Simulation summary

| crystal | space group | method | remark | formation energy from the elements [eV/atom] |
|---|---|---|---|---|
| NSbV2 | P63/mmc | TPSS | - | -0.6 |
| Ir3Ru | Cmmm | vdW-DF3-opt2 | - | 0.0 |
| Br6CsV | C2/m | HSE06 | - | -1.1 |
| LiPd2Y6Zn3 | I4mm | r²SCAN+SOC | - | -0.5 |
| BInN4Sc2 | Pm | SOGGA | - | -0.9 |
| AgAlNiZr | P-6m2 | r2SCAN | - | -0.3 |
| ordered Mo0.5W0.5C | P63/mmc | PBEsol | - | -0.1 |
| Al6AsP2Sb3 | C2/m | HSE06 | - | -0.2 |
| H2HfTe | R-3m | HSE06+D3(BJ) | - | -0.7 |
| Cs4AuHCl2 | P2/m | r²SCAN+D3(BJ)-ATM | - | -1.3 |
| ordered In0.75Ga0.25Te0.5Se0.5 | R3m | rVV10 | - | -0.4 |
| ordered GeS0.375Se0.125Te0.5 | R-3m | r²SCAN+rVV10 | doubtful: it includes the strain energy of another functional's geometry | -0.1 |
| ordered Nb0.5Ta0.5Ru2 | Amm2 | SevenNet-l3i5 (machine-learned potential) | - | -0.2 |
| BrCl5Rb2Te | Cm | rev-vdW-DF2 | doubtful: it includes the strain energy of another functional's geometry | -1.4 |
| BrCa3Cl2Sb | P4/mmm | vdW-DF2 | - | -2.1 |
| Ba2Bi2O2Se3 | C2/m | optB86b-vdW | doubtful: it includes the strain energy of another functional's geometry | -1.6 |
| InNbO4 | P2/c | LAK | doubtful: it includes the strain energy of another functional's geometry | -2.6 |
| Ga7Hg | Fm-3m | PBEsol | - | 0.0 |
| CaSn2Pb2S5 | Imm2 | PBEsol | - | -0.8 |
| H2Sc2SeTe | P-6m2 | PET-OMat-S (machine-learned potential) | - | -1.1 |
| NbWPd2 | Pmmm | AM05 | - | -0.1 |
| Mo2Nb | Cmcm | optB88-vdW | doubtful: it includes the strain energy of another functional's geometry | -0.1 |
| ordered LiIn0.5Al0.5Se0.5S1.5 | Cm | PBEsol | - | -1.1 |
| La2ScY | Pmmm | MS0 | doubtful: it relaxed to a cell whose proportions differ from the given one's by over 8% | 0.0 |